PdSn(11-20) surface (P6<sub>3</sub>/mmc), 8.1 Å film by DFT-r2SCAN -> average nearest-neighbour interatomic distance 2.677 Å, slab thickness between the outermost nuclei 6.107 Å, shortest interatomic distance 2.655 Å
Ti<sub>2</sub>Mo<sub>3</sub>(11-20) surface (R-3m), 13.2 Å film by r2SCAN+SOC -> electron work function 4.63 eV
Cu2HfS3 (P21/m), (100) surface, 18.1 Å film by SOGGA -> electron affinity (EA) 4.34 eV
Ti<sub>2</sub>VCN<sub>2</sub> (I4mm), neutral C vacancy, 30-atom cell, from the pure elements by DFT-HSE06 (remark: doubtful: it includes the strain energy of another functional's geometry) -> ΔE<sub>f</sub> 0.44 eV
Co5GaAl4 (P4/mmm) by PET-OMat-S (machine-learned potential) -> modulus of rigidity (Hill average) 92.40 GPa, VRH Young's modulus 235.7 GPa, elastic constant C<sub>11</sub> 246.0 GPa, elastic constant C<sub>12</sub> 139.4 GPa, elastic constant C<sub>13</sub> 138.8 GPa, elastic constant C<sub>33</sub> 247.6 GPa
Ca<sub>4</sub>IrCu (C2/c), neutral Ca-on-Cu antisite, 24-atom cell by DFT-PBEsol -> near-Fermi-level density of states (DOS, window half-width ≈ 0.4 eV) 0.653 states/eV per atom
MnCuGa (P6<sub>3</sub>/mmc), Fe substitutional on Cu, 1 in 12 by DFT-PBEsol -> near-Fermi-level density of states (DOS, window half-width ≈ 0.4 eV) 0.597 states/eV per atom, spin polarization near the Fermi level -29.56 %, highest spin moment of any atom 2.947 μB
Y<sub>3</sub>AuAl<sub>3</sub>Si<sub>2</sub>(10-10) surface (P-62m), 12.0 Å film by DFT (LDA) -> near-Fermi-level density of states (DOS, window half-width ≈ 0.2 eV) 0.449 states/eV per atom
CuGeP2 (I-42d), (110) surface, 5.6 Å film by optB88-vdW -> electron work function 5.36 eV
wolframite-type NiMoO4 (P2/c), Nb substituting for Ni, 1 in 4 by DFT-r2SCAN (remark: not the ground state; doubtful) -> a 4.633 Å, lattice parameter b 5.659 Å, unit cell dimension c 4.935 Å, average nearest-neighbor distance at the 6-coordinate dopant site 1.998 Å, relative variation of the volume per atom 2.821 %
In4SiGeS10 (P1) by AK13 -> average electron effective mass 0.86 m_0
MgTiNi4 (F-43m), Co substituting for Ni, 1 in 16 by DFT-HSE06 -> energy of substitution 0.94 eV
Y<sub>6</sub>Au<sub>5</sub>Sn (Cmmm) by DFT-r2SCAN -> near-Fermi-level density of states (DOS, window half-width ≈ 0.4 eV) 0.612 states/eV per atom
Ti3VC2N2 (P4/mmm) by PBEsol+DMFT -> long-time d-shell moment in the paramagnet (maximum over sites) 0.299 μB, max. instantaneous d moment 1.752 μB
ordered Sb<sub>2</sub>Se<sub>1.5</sub>Te<sub>1.5</sub> (Cm) by r2SCAN+D3(BJ) -> mean interlayer distance 10.04 Å
gupeiite (Fe<sub>3</sub>Si), Ti substitutional on Fe (next to 4 Fe and 4 Si), 1 in 24 by OFR2 -> near-Fermi-level density of states (DOS, window half-width ≈ 0.4 eV) 0.821 states/eV per atom, spin polarization near the Fermi level -7.99 %, total spin moment m<sub>s</sub> of the cell 40.47 μB, highest spin moment of any atom 2.522 μB
ordered PbS<sub>0.75</sub>Se<sub>0.25</sub> (Fmm2), In substitutional on Pb (next to 5 S and 1 Se), 1 in 16 by SG4 -> computed energy gap between occupied and unoccupied states 0.000 eV
Sc<sub>3</sub>In<sub>3</sub>AlN<sub>7</sub> (R3m), Ti substitutional on Sc (site 1 of 3), 1 in 9 by DFT-HSE06 -> computed largest E<sub>g</sub> near the Fermi energy 1.635 eV, computed energy gap between occupied and unoccupied states 0.000 eV
Nb<sub>2</sub>Fe(1 0 0) surface (I4/mcm), 6.0 Å film by DFT-r2SCAN -> electron work function 4.09 eV
Heusler FeCo<sub>2</sub>Ga by DFT (LDA) -> near-Fermi-level density of states (DOS, window half-width ≈ 0.4 eV) 0.658 states/eV per atom, spin polarization near the Fermi level -30.39 %, highest spin moment of any atom 2.633 μB
MnNi<sub>6</sub>Zn (P-6m2), neutral H interstitial, 24-atom cell by DFT-r2SCAN -> maximum host-atom displacement 0.034 Å
CoAg (R-3m), Mn substitutional on Co, 1 in 16 by DFT-PBEsol -> near-Fermi-level density of states (DOS, window half-width ≈ 0.4 eV) 1.060 states/eV per atom, spin polarization near the Fermi level -72.41 %, total spin moment m<sub>s</sub> of the cell 28.85 μB, highest spin moment of any atom 3.611 μB
Ba<sub>2</sub>Pt (R-3m) by DFT (LDA) -> near-Fermi-level density of states (DOS, window half-width ≈ 0.2 eV) 0.528 states/eV per atom, Fermi velocity averaged over the Fermi surface 4.284 10⁵ m/s
IrRh<sub>7</sub> (Fm-3m), neutral Rh vacancy (next to 2 Ir and 10 Rh), 32-atom cell by DFT-HSE06 -> near-Fermi-level density of states (DOS, window half-width ≈ 0.4 eV) 0.917 states/eV per atom
IrB (P-6m2), Cl substitutional on B, 1 in 18 by r2SCAN+SOC -> near-Fermi-level density of states (DOS, window half-width ≈ 0.4 eV) 0.299 states/eV per atom
LaRhP(1 1 0) surface (I4<sub>1</sub>md), 4.3 Å film by DFT-PBEsol -> near-Fermi-level density of states (DOS, window half-width ≈ 0.2 eV) 0.648 states/eV per atom
MoP (P-6m2) by r2SCAN-L -> near-Fermi-level density of states (DOS, window half-width ≈ 0.4 eV) 0.411 states/eV per atom
Ir<sub>2</sub>PdSi<sub>2</sub>(1 0 0) surface (P4/mbm), 10.5 Å film by mBEEF -> near-Fermi-level density of states (DOS, window half-width ≈ 0.2 eV) 0.458 states/eV per atom
Sc<sub>5</sub>Co<sub>2</sub>Te (Fmmm), vanadium substitutional on Sc (4-fold site), 1 in 20 by DFT-PBEsol -> near-Fermi-level density of states (DOS, window half-width ≈ 0.4 eV) 0.974 states/eV per atom
NiSb<sub>15</sub>Te<sub>12</sub> (Cm) by SOGGA -> computed energy gap between occupied and unoccupied states 0.000 eV
Ni6In2C (P4/mmm), Ge substituting for C, 1 in 4 by DFT-PBEsol -> energy of substitution 0.62 eV
TaNbCN (R-3m) by DFT-r2SCAN -> a 3.147 Å, unit cell dimension c 30.94 Å